DFT results

With DFT (PBEsol), we obtain for BiBa4Te2Br (I4/mmm, #139) a C13 of 7.58 GPa, a C33 of 62.49 GPa, a C44 of 9.68 GPa, a Poisson's ratio (Voigt–Reuss–Hill average) of 0.262, a longitudinal sound speed in the polycrystalline material of 3.013 km/s and a speed of sound (shear waves, polycrystal) of 1.712 km/s. With HSE06 hybrid DFT, we obtain for Ru2PtTi (P4/mmm, #123) a C13 of 224.4 GPa, a C33 of 398.5 GPa, a C44 of 210.6 GPa, a Poisson's ratio (Voigt–Reuss–Hill average) of 0.273, a longitudinal sound speed in the polycrystalline material of 6.071 km/s and a speed of sound (shear waves, polycrystal) of 3.393 km/s. Calculations on SnGeSeTe (R3m, #160) with BEEF-vdW yield a C13 of 16.92 GPa, a C33 of 24.22 GPa, a C44 of 19.11 GPa, a Poisson's ratio (Voigt–Reuss–Hill average) of 0.238, a longitudinal sound speed in the polycrystalline material of 2.963 km/s and a speed of sound (shear waves, polycrystal) of 1.738 km/s. Calculations on Al2YSc2N5 (R3m, #160) with HSE06 hybrid DFT yield a C13 of 90.99 GPa, a C33 of 501.8 GPa, a C44 of 145.1 GPa, a Poisson's ratio (Voigt–Reuss–Hill average) of 0.232, a longitudinal sound speed in the polycrystalline material of 9.344 km/s and a speed of sound (shear waves, polycrystal) of 5.519 km/s. With DFT (PBEsol), we obtain for ZnYCdCa (P4mm, #99) a C13 of 36.91 GPa, a C33 of 71.98 GPa, a C44 of 37.78 GPa, a direction-averaged Drude plasma frequency of 4.151 eV, an intraband plasma frequency ω_p (E ∥ ab) of 4.571 eV and an unscreened plasma frequency along c of 3.146 eV. With HSE06 hybrid DFT, we obtain for RhInF6 (R-3, #148) a C13 of 29.20 GPa, a C33 of 83.19 GPa, a C44 of 48.18 GPa, a Poisson's ratio (Voigt–Reuss–Hill average) of 0.139, a longitudinal sound speed in the polycrystalline material of 3.666 km/s and a speed of sound (shear waves, polycrystal) of 2.374 km/s. With DFT (PBEsol), we obtain for PdPtMg2 (P4/mmm, #123) a C13 of 105.3 GPa, a C33 of 140.4 GPa, a C44 of 79.42 GPa, a direction-averaged Drude plasma frequency of 6.864 eV, an intraband plasma frequency ω_p (E ∥ ab) of 6.299 eV and an unscreened plasma frequency along c of 7.874 eV. Calculations on MgCaSe2 (R-3m, #166) with DFT (PBEsol) yield a C13 of 36.16 GPa, a C33 of 102.9 GPa, a C44 of 39.25 GPa, a Poisson's ratio (Voigt–Reuss–Hill average) of 0.243, a longitudinal sound speed in the polycrystalline material of 5.109 km/s and a speed of sound (shear waves, polycrystal) of 2.977 km/s. Calculations on AlW2 (I4/mmm, #139) with HSE06 hybrid DFT yield a C13 of 162.1 GPa, a C33 of 345.9 GPa, a C44 of 99.68 GPa, a Poisson's ratio (Voigt–Reuss–Hill average) of 0.302, a longitudinal sound speed in the polycrystalline material of 5.153 km/s and a speed of sound (shear waves, polycrystal) of 2.743 km/s. Calculations on Sr2AlNbO6 (I4/m) with r2SCAN meta-GGA (remark: doubtful) yield a C13 of 117.8 GPa, a C33 of 319.5 GPa, a C44 of 128.5 GPa, a Poisson's ratio (Voigt–Reuss–Hill average) of 0.239, a longitudinal sound speed in the polycrystalline material of 7.868 km/s and a speed of sound (shear waves, polycrystal) of 4.605 km/s. With DFT (PBEsol), we obtain for Ba3OS2 (P-3m1, #164) a C13 of 37.94 GPa, a C33 of 83.22 GPa, a C44 of 34.68 GPa, a Poisson's ratio (Voigt–Reuss–Hill average) of 0.306, a longitudinal sound speed in the polycrystalline material of 4.120 km/s and a speed of sound (shear waves, polycrystal) of 2.177 km/s. With DFT (PBEsol), we obtain for Nb2FePtSn2 (I-42d) a C13 of 118.8 GPa, a C33 of 278.9 GPa, a C44 of 69.81 GPa, a Poisson's ratio (Voigt–Reuss–Hill average) of 0.321, a longitudinal sound speed in the polycrystalline material of 5.160 km/s and a speed of sound (shear waves, polycrystal) of 2.648 km/s. With DFT (PBEsol), we obtain for AlZnAsS (R3m, #160) a C13 of 39.96 GPa, a C33 of 140.9 GPa, a C44 of 32.31 GPa, a Poisson's ratio (Voigt–Reuss–Hill average) of 0.282, a longitudinal sound speed in the polycrystalline material of 5.562 km/s and a speed of sound (shear waves, polycrystal) of 3.063 km/s. With DFT (PBEsol), we obtain for RhNaSSe (R3m, #160) a C13 of 40.17 GPa, a C33 of 78.92 GPa, a C44 of 14.79 GPa, a Poisson's ratio (Voigt–Reuss–Hill average) of 0.326, a longitudinal sound speed in the polycrystalline material of 4.355 km/s and a speed of sound (shear waves, polycrystal) of 2.212 km/s. Calculations on ZnBeSi2As4 (I-42m, #121) with DFT (PBEsol) yield a C13 of 55.04 GPa, a C33 of 127.8 GPa, a C44 of 63.12 GPa, a Poisson's ratio (Voigt–Reuss–Hill average) of 0.235, a longitudinal sound speed in the polycrystalline material of 5.734 km/s and a speed of sound (shear waves, polycrystal) of 3.375 km/s. With HISS, we obtain for SnZr2 (I4/mmm, #139) a C13 of 74.68 GPa, a C33 of 191.1 GPa, a C44 of 89.50 GPa and a Poisson's ratio (Voigt–Reuss–Hill average) of 0.256.